Simulation summary

Compound; Symmetry; Case; Functional; Remark; Result
solid GaF3; R-3c; etch reaction GaF3(s) + 3 CH3OH(g) → Ga(OCH3)3(g) + 3 HF(g); RPBE//r2SCAN+rVV10; only r2SCAN+rVV10 has a lab check's verdict; total reaction energy per atom removed 2.12 eV
the reactant complex of the gas-phase ligand exchange MoF6 + AlH3 → MoHF5 + AlH2F; -; singlet; ωB97X-D3(BJ); -; "Al–F distance (bond formed in the reaction) 2.11 Å; Mayer bond order of the Al–F bond formed in the reaction 0.20"
bare (0001) face of ruthenium; -; "reaction Ru(acac)2(CO)2 → Ru(acac)(CO)2* + acac* (Ru(acac)2(CO)2 = bis(acetylacetonato)dicarbonylruthenium) at a full inhibitor layer of (dimethylamino)trimethylsilane (bound by SiMe3(NMe2) → SiC5H14N* + ½ H2; 1.9 per nm²), 1.57 nm² cell"; r2SCAN+rVV10; "not checked against measurements; the inhibitors move aside, over an unknown barrier"; E(adsorbed products) − E(separated reactants) -0.77 eV
HfO2 in non-crystalline form; -; reaction Hf-O + NH3 → Hf-NH2 + H-O of one molecule with one Hf-O bond, at one 2.25 Å bond picked as typical, with the attacked Hf bonded to 6 O, and the leaving O to 3 Hf at angles of 106° and 140° to the bond; r2SCAN+rVV10; "a learned potential made the glass; other bonds change too; the attacked bond doesn't fully break"; "zero-point energy (ZPE) contribution to the transition state energy, referenced to the isolated molecule and the empty glass 0.03 eV; zero-point contribution to the energy of reaction (referenced to the isolated molecule and pristine glass) 0.13 eV"
the reactant complex of the gas-phase oxidative addition NiCl2 + H2O → NiH(OH)Cl2; -; triplet; r2SCAN-D4//ωB97X-D3(BJ); not checked against measurements; enthalpy at 298 K with respect to the infinitely separated reactants -78.4 kJ mol⁻¹
2H-WS2; -; beryllium-on-tungsten substitution; r2SCAN+rVV10; -; "beryllium Bader net charge at a total defect charge of 0 1.67 e; beryllium Bader net charge at a total defect charge of -1 1.67 e; beryllium Bader net charge at a total defect charge of -2 1.65 e"
amorphous SiO2 surface bearing 4.1 OH groups per nm²; -; "reaction O-[C3H9Si]* + Ru(acac)2(CO)2 → O-Ru(acac)(CO)2* + [C3H9Si]acac (Ru(acac)2(CO)2 = bis(acetylacetonato)dicarbonylruthenium) at a full inhibitor layer of (dimethylamino)trimethylsilane (bound by SiMe3(NMe2) + H* → SiC3H9* + C2H7N; 2.8 per nm²), 1.45 nm² cell, gas at 10 Pa"; transition-state theory on r2SCAN+rVV10; "not checked against measurements; from a constrained structure, not a true saddle; one patch of a glass that a learned potential made; the slab has a lower form; with estimated vibrations"; "log10 of the frequency factor for reaction of the adsorbed molecule in s⁻¹ at 250 °C 10.7; log10(k/s⁻¹) from the adsorbed state at 250 °C -25.8"
perovskite BaTiO3:Y,Ta (1 Y_Ti + 1 Ta_Ti per 8 f.u.); -; lowest arrangement found, stress-free, space group Cm, pseudocubic axes a ≤ b ≤ c, single domain at 0 K and fixed strain; DFT-PBEsol; "the same calculation in r2SCAN+rVV10 missed its lab check; the cell is polar, so this may be a frozen ferroelectric's response"; "b-axis relative permittivity between −1 and +1 MV/cm 77.2; P_ind along b (E = 1 MV/cm, stiffer sense) 4.60 μC/cm²; stored energy density at 1 MV/cm along the b axis for the stiffer field polarity 2.11 J/cm³; b-axis polarization induced by a 1 MV/cm field of the softer polarity 8.90 μC/cm²; stored energy density at 1 MV/cm along the b axis for the softer field polarity 4.49 J/cm³"
gas-phase dissociation SH(OEt) → SH + OEt; -; -; ωB97M-V//ωB97X-D3(BJ); "not checked against measurements; a structure keeps a stray imaginary mode"; bond dissociation energy D_0 2.53 eV
gas-phase dissociative ionization e⁻ + InH2(NMe3) → InH(NMe3) + H⁺ + 2 e⁻; -; -; PBE0-D3(BJ)//ωB97X-D3(BJ); not checked against measurements; thermochemical threshold Eth(0 K) 15.27 eV
breakdown of Mo(C6H6)(CO) already adsorbed on molybdenum (110) into Mo(C6H6)* and CO*; -; -; optB88-vdW//rev-vdW-DF2; "the same calculation in rev-vdW-DF2 missed its lab check; close to its periodic image, so may depend on the cell's size; an earlier saddle may be higher"; energy barrier for the surface reaction from the adsorbed initial state 0.61 eV
isolated neutral Zn–Mo atom pair; -; lowest electronic state found, relative to the separate atoms; scalar-relativistic LDA; not checked against measurements; "interaction energy ΔE_int at 2.2 Å -0.071 eV; interaction energy ΔE_int at 2.4 Å -0.596 eV; interaction energy ΔE_int at 2.6 Å -0.732 eV"
S-adsorbed NiAl(110) (θ = 8.7 S/nm², initially adsorbate-free surface); -; 0.92 nm² cell; r2SCAN+rVV10; "a rebuilt layer, which a real surface needn't reach; from a provisional projection"; "initial mean ICOHP of intact Ni–Al backbonds, surface Ni later bonded to 2 added S -1.55 eV; bond-averaged ICOHP for intact back bonds from surface Ni with 2 added S to neighboring Al, after modification -1.28 eV"
isolated slab of 2 cation layers cleaved from bulk rutile TiO2 (P42/mnm) along the (100) plane; -; bare; one-shot HSE06 on r2SCAN+rVV10 orbitals and geometries; "not checked against measurements; the film left that phase as it relaxed, and what it became depends on the search; these methods wrongly put other TiO2 phases below rutile"; relative energy E_rel (bulk P42/mnm rutile = 0) 575.5 meV per cation
reaction AlH3(N(CH3)3)* → AlH2(N(CH3)3)* + H* on Al-terminated θ-CuAl2(001) precovered with 2.2 acac per nm²; -; 1.83 nm² cell, acac: acetylacetonate; rev-vdW-DF2; "this method missed its lab check on clean surfaces' barriers; the layer has a lower arrangement that the search missed; the barrier may be too high, as the path starts above the reactants' lowest state; the layer rearranges into a higher form than its reference, and a lower one may exist; the clean surface's cell may differ in width"; change in apparent activation energy relative to the clean surface, both measured from the gas phase 0.99 eV
Pt(CH2CHCH2)2* + H* → Pt(CH2CHCH2)* + CH3CHCH2* on the Si-terminated PtSi(011) surface (b < a < c); -; -; rev-vdW-DF2; this method puts whole depositions too far uphill; reaction energy with each species adsorbed separately -0.08 eV
alpha-Al2O3; R-3c; C on O's site next to Ga on Al's site, charge -1, C1 symmetry; HSE06 at r2SCAN's lattice; -; d(C–Ga) at the defect 1.855 Å
fourth intermediate in the aqueous cleavage of the Si-N bond of Si(NH2)3-NHSiH3 (a cluster model of silicon nitride) by HF with HCl; -; "3 further explicit waters, etchant at 1 mol/L, its parts already together, associative path; at this point: adduct"; B3LYP-D4/C-PCM; -; interatomic distance r(Si-N) for the bond to the departing group 1.928 Å
second transition state in the aqueous cleavage of the Sn-O bond of Sn(OH)3-OIn(OH)2(H2O) (a cluster model of an oxide of In, Ga, Zn or Sn, such as IGZO or ITO) by F⁻; -; "3 further explicit waters, etchant at 1 mol/L, a path on which the metal first binds the new group; at this point: Sn-O breaks"; ωB97M-V/SMD//B3LYP-D4; -; "Wiberg bond order between the central Sn and the leaving O 0.06; IAO-derived charge of the tin center 1.97 e; charge of the departing O atom in the intrinsic atomic orbital basis -0.94 e"
Ga–N bond scission in Ga(OH)2(H2O)-NHGa(OH)2(H2O), a molecular model of GaN, via acidic hydrolysis with H3O⁺ in water; -; 3 further explicit waters, etchant at 1 mol/L, hydrolysis; ωB97M-V/SMD//B3LYP-D4; "this method missed its lab check; the metal has fewer neighbors than in many solids, so may react far more easily than its film; the metal may hold too few waters; ωB97M-V's barriers on metals are below measured ones; forms with a further bridge, which can be much lower, were left out"; "gas-phase electronic contribution to the activation free energy at 25 °C 55.8 kJ mol⁻¹; continuum solvation component of the Gibbs free energy barrier at 25 °C 19.0 kJ mol⁻¹; ΔZPE‡ at 25 °C -8.7 kJ mol⁻¹; ΔH_therm contribution to ΔG‡(25 °C) -0.3 kJ mol⁻¹; entropy term (-TΔS) of the free energy barrier at 25 °C -0.9 kJ mol⁻¹"
TiAl3; I4/mmm; B trapped at a vacancy of Al, the lowest of the inequivalent Al sites, B next to 4 Ti and 8 Al, including the vacancy's formation, B taken from B2H6 with release of H2, removed Al referred to the pure element; r2SCAN+rVV10 on rescaled r2SCAN geometries; not checked against measurements; "energy of solution ΔE_sol (ZPE not included) 1.74 eV; energy of dissolution (r2SCAN ZPVE included) 1.34 eV"
gaseous CBr2I2⁻; -; doublet, anion of: dibromodiiodomethane; ωB97X-D3(BJ); -; "zero-point energy 0.145 eV; lowest harmonic frequency 47 cm^-1; highest harmonic frequency 676 cm^-1"
rutile GeO2; -; tin-on-germanium substitution, neutral, 1e20 defects/cm³; r2SCAN + T-matrix and Boltzmann transport; this method missed its lab check; "mean rate of pure mass-difference scattering of phonons by defects at 1.5 THz 0.070 ns⁻¹; mean rate of pure mass-difference scattering of phonons by defects at 2 THz 0.24 ns⁻¹; mean rate of pure mass-difference scattering of phonons by defects at 3 THz 1.9 ns⁻¹; mean rate of pure mass-difference scattering of phonons by defects at 4 THz 15 ns⁻¹; mean rate of pure mass-difference scattering of phonons by defects at 6 THz 26 ns⁻¹; mean rate of pure mass-difference scattering of phonons by defects at 8 THz 16 ns⁻¹"
Mn at the coincidence interface of Mo(110) with Ti-terminated TiN(111); -; most stable site, one solute atom per 0.98 nm², matched at 14:13 surface cells, rotated by 0.8°, TiN strained by 0.2% and -2.7%; DFT-r2SCAN; an idealized interface, with no sites tried inside the TiN; "closest Mn-Mo separation at the solute atom 2.70 Å; closest Mn-Ti separation at the solute atom 2.73 Å; closest Mn-N separation at the solute atom 3.57 Å; q_Bader of the Mn solute -0.06 e; Hirshfeld magnetic moment on the Mn solute atom 3.34 Bohr magnetons; V_Vor(Mn solute) 16.3 Å^3"
Nb2O5 in non-crystalline form; -; reaction Nb-O + H2O → Nb-OH + H-O of one molecule with one Nb-O bond, at one 3.99 Å bond picked for a low transition state, with the attacked Nb bonded to 6 O, and the leaving O to 2 Nb at angles of 55° and 167° to the bond; r2SCAN+rVV10; "a learned potential made the glass; other bonds change too; the molecule splits at another bond first; the attacked bond doesn't fully break; counted from a lower form of the glass"; zero-point contribution to the energy of reaction (referenced to the isolated molecule and pristine glass) 0.06 eV
4H-SiC; P63mc; tantalum at an interstitial site, 4H polytype, charge 0, spin 1/2, about C3v symmetry, nucleus: C with 4 Si at 1.87 to 1.89 Å, 5.03 Å from the atom with the most spin, mean of 3 alike; PBEsol on HSE06 geometries; -; "A_iso(¹³C) 12.9 MHz; b(¹³C) (where A∥ = a + 2b) 0.60 MHz; net spin within the atom's Voronoi cell 0.007 electrons"
amorphous In-Zn mixed oxide with a molar In-to-Zn ratio of 2:1; -; "O atom (of a hydroxyl; neighbours Zn at 2.06 Å (which has 4 O), In at 2.23 Å (6 O), In at 2.31 Å (6 O); H at 0.980 Å; 0.98 Å from the defect) at interstitial H (charge +1; as a hydroxyl; nearest metals In at 2.6 Å, Zn at 2.6 Å, In at 2.7 Å, In at 3.1 Å and In at 3.2 Å)"; DFT-r2SCAN; "not checked against measurements; a learned potential made the glass; includes a lasting rearrangement of the glass; without the cell's charged background, about 0.2 eV higher per unit of positive charge; with the core hole its sign may differ"; "initial-state contribution to the O 1s binding energy shift from the average over O atoms in the defect-free film 0.66 eV; O 1s binding energy shift without final-state effects, relative to the same atom in the absence of the defect 0.69 eV"
the gas-phase ion-pair formation e⁻ + YCl3(CO) → YCl2(CO)⁺ + Cl⁻ + e⁻; -; -; ωB97M-V//ωB97X-D3(BJ); not checked against measurements; thermochemical threshold Eth(0 K) 8.03 eV
Ge-doped wurtzite Al0.75Sc0.25N with Ge on 6.25% of cation sites and charge-compensating vacancies on 2.08% of cation sites; -; stress-free, one quasi-random Al32Sc12Ge3N48 cell, single domain; DFT-r2SCAN; the same calculation in r2SCAN+rVV10 missed its lab check; "piezoelectric strain constant d33 12.6 pm/V; piezoelectric strain constant d31 -4.3 pm/V; piezoelectric strain constant d15 -2.8 pm/V; effective piezoelectric coefficient d33,f of a clamped film along c 8.50 pm/V"
gaseous IrI2; -; name: iridium diiodide; ωB97X-D3(BJ); -; zero-point energy 0.032 eV
a layer of atomic O on the Ir(111) surface; -; 10.3 O atoms/nm²; RPBE on rescaled rev-vdW-DF2 geometries; the same calculation in rev-vdW-DF2 missed its lab check on pure metals; mean adsorption energy per O atom (O taken from gaseous H2O minus H2, negative if exothermic) 1.22 eV
orthorhombic TiSi2; Fddd; vacancy-assisted nickel migration, on Si's site, paired with a vacancy of Si, axes a < b < c; DFT-r2SCAN; not checked against measurements; impurity–vacancy binding energy (positive if attractive) 0.46 eV